First-principles data

Within rev-vdW-DF2, W<sub>2</sub>O<sub>3</sub>Br<sub>4</sub> in C2/m is found to have a computed band gap of 0.00 eV.
An As-on-O substitution in CdO in Fm-3m (1/16 substitution) was studied in SG4, where its electronic DOS in a window of about ±0.4 eV centered on the Fermi energy equals 0.238 states/eV per atom.
The (100) surface of LaCoGe3 in I4mm (4.3 Å film) was studied in HSE, where its electronic DOS in a window of about ±0.2 eV centered on the Fermi energy equals 0.643 states/eV per atom.
A Lu-on-Zr substitution (site 1 of 2) in Ti<sub>2</sub>Zr<sub>2</sub>MoC<sub>5</sub> in R3m (1/8 substitution) was studied in r²SCAN+SOC, where its electronic DOS in a window of about ±0.4 eV centered on the Fermi energy equals 0.229 states/eV per atom.
The (010) surface of Hg3S2Se in Cc (19.0 Å film) was studied in r²SCAN, where its electron affinity (EA) equals 5.28 eV.
A (100) slab of BaPt<sub>4</sub>Al<sub>4</sub> in I4/m (t<sub>film</sub> = 8.7 Å) was studied in GGA-PBEsol, where its surface energy γ equals 1.31 J/m^2.
UNi2As2 in P4/nmm was studied in PBEsol+SOC, where its magnetic moment per atom equals 0.35 μB per atom.
InGaAs2 in Amm2 was studied in HSE, where its electronic DOS in a window of about ±0.4 eV centered on the Fermi energy equals 0.280 states/eV per atom.
Within HSE, Ir substituting for Rh in ScTiRh in P4/nmm (1 in 8) is found to have an electronic DOS in a window of about ±0.4 eV centered on the Fermi energy of 0.499 states/eV per atom.
Within HSE12, neutral antisite Li on the Re sublattice in Li<sub>2</sub>ReO<sub>3</sub> in R-3c (supercell of 48 atoms) (remark: doubtful: the run may have ended in a false, metastable or unconverged electronic or spin state) is found to have a net spin magnetic moment per cell of 10 μ_B.
TaMo<sub>2</sub>Si<sub>6</sub> in C2/m was studied in HSE (remark: doubtful: it includes the strain energy of another functional's geometry), where its formation energy equals -0.48 eV per atom.
Within HSE, a Pt-on-Ge substitution (6-fold site) in Ge<sub>3</sub>N<sub>4</sub> in I4<sub>1</sub>/amd (1/12 substitution) (remark: doubtful: it includes the strain energy of another functional's geometry) is found to have a substitutional energy of 1.37 eV.
Within GGA-PBEsol, a K-on-Ba substitution in BaPtGe in P2<sub>1</sub>3 (with 25% potassium) is found to have an electronic DOS in a window of about ±0.4 eV centered on the Fermi energy of 0.414 states/eV per atom.
VMoMn4 in F-43m was studied in SCAN+rVV10, where its electronic DOS in a window of about ±0.4 eV centered on the Fermi energy equals 1.279 states/eV per atom.
Within r²SCAN, a neutral Ru monovacancy (14-fold site) in Ru<sub>5</sub>Si<sub>3</sub> in P6<sub>3</sub>/mcm (supercell of 32 atoms) is found to have an electronic DOS in a window of about ±0.4 eV centered on the Fermi energy of 0.633 states/eV per atom.
ferroelectric orthorhombic HfO<sub>2</sub> was studied in HSE, where its computed smallest valence-to-conduction band gap at the same k-point equals 6.351 eV. In the lab, HfO2 (phase not stated) shows a smallest direct gap of 5.9 eV.